First-principles data

Within PBEsol, the (11-20) facet of rhombohedral Ni4Pd2Pt (space group R3m, No. 160) (5.3 Å thick film) is found to have a surface energy of 2.2 J/m².
Within HSE06, the (101) facet of tetragonal SnBa4P (space group P4/mmm, No. 123) (9.1 Å thick film) (remark: doubtful: it includes the strain energy of another functional's geometry) is found to have a surface energy of 0.3 J/m².
The (11-20) surface of Mg2SeTe (space group P3m1) (8.8 Å film) was studied in HSE06, where its surface energy equals 0.3 J/m².
Within PET-OMat-S (machine-learned potential), the (100) facet of tetragonal NiSrGeN (space group P4/nmm, No. 129) (5.6 Å thick film) is found to have a surface energy of 1.1 J/m².
Within HSE06, the (100) facet of tetragonal GaPt8 (space group I4/mmm, No. 139) (8.3 Å thick film) (remark: doubtful: it includes the strain energy of another functional's geometry) is found to have a surface energy of 2.1 J/m².
The (001) facet of C54 Al2Ru (8.8 Å thick film) was studied in rSCAN (remark: doubtful: it includes the strain energy of another functional's geometry), where its surface energy equals 2.0 J/m².
Within HSE12s, the (10-10) facet of hexagonal SnPtCa (space group P-62m, No. 189) (12.7 Å thick film) (remark: doubtful: it includes the strain energy of another functional's geometry) is found to have a surface energy of 0.9 J/m².
The (110) surface of Mg5Cu4Zn (space group P4/mmm) (8.8 Å film) was studied in MACE-MPA-0 (machine-learned potential), where its surface energy equals 0.8 J/m².